Compound & Space group & Case & Functional & Remark & Result \\
\hline
monoclinic ZrO2 & P21/c & interstitial F next to interstitial H, charge -1, spin 1/2, about C1 symmetry, nucleus: Zr with 7 O at 2.05 to 2.28 Å, 5.74 Å from the atom with the most spin & r2SCAN on HSE06 geometries & not checked against measurements; this charge is never the stable one & quadrupole interaction constant eQV_zz/h for zirconium-91 -22.7 MHz \\
HZO & No. 7 & O interstitial, polar orthorhombic phase, Hf and Zr in alternate (001) planes, charge -1, spin 1/2, about C1 symmetry, nucleus: Zr with 8 O at 2.07 to 2.51 Å, 2.11 Å from the atom with the most spin & hybrid DFT (HSE06) & this charge is never the stable one & quadrupole interaction constant eQV_zz/h for zirconium-91 -41.8 MHz; asymmetry of the EFG tensor 0.72; atomic spin population (Voronoi partitioning) -0.015 electrons; PAW-sphere s spin population of the atom -0.003 electrons; p-orbital spin population in the atom's PAW sphere -0.001 electrons; d contribution to the site's PAW-sphere spin magnetisation -0.011 electrons \\